Simulation summary

NaC2N2Br [C2/m, monoclinic] by PBEsol (remark: without LO-TO splitting) => highest phonon wavenumber at q = 0 (without LO–TO splitting) 2141 cm⁻¹
Al4N3As [Pmm2, orthorhombic] by HSE06 (remark: without LO-TO splitting) => highest phonon wavenumber at q = 0 (without LO–TO splitting) 691 cm⁻¹
BeMg3Te4 [Cm], -1.5% uniaxial strain along [010] by PBEsol (remark: without LO-TO splitting) => highest phonon wavenumber at q = 0 (without LO–TO splitting) 438 cm⁻¹
SrPd2As2 [I4/mmm, tetragonal], keeping the SrCo2As2 lattice by PBEsol (remark: without LO-TO splitting) => highest phonon wavenumber at q = 0 (without LO–TO splitting) 222 cm⁻¹